[WC] FePd2Zn [No. 123], (110) slab, 7.8 Å thick layer: net moment = 0.9 μB/atom